DFT results

Calculations on a Si dangling bond (backed by two Si and one O) near the interface of HfSiO4 on Si(001) (0.7 Å into the Si from interface 1, the upper (001) face of Si against HfSiO4, total charge 0, reaction: among the atoms of Si• + HCl, a step that breaks O-Hf and O-H and forms Si-H and Si-Cl) with r2SCAN meta-GGA (remark: one path at one site in one model; a more direct path may be much lower; not checked against measurements) yield a transition-state energy relative to the isolated neutral dangling bond and gas-phase HCl of 1.03 eV.
Calculations on Si DB with Si_2O backbonding near the HfO2/Si(001) interface (0.4 Å into the Si from interface 1, the upper (001) face of Si against HfO2, total charge 0, reaction: Si• + HCl → Si-Cl + H) with r2SCAN meta-GGA (remark: one path at one site in one model; the released atom ends up bonded, not free; a doubtful saddle; no saddle lies above both ends; more than one step, with one saddle converged; r2SCAN's zero-point terms may not suit the hybrids; not checked against measurements) yield a transition-state energy relative to the isolated neutral dangling bond and gas-phase HCl of 0.99 eV.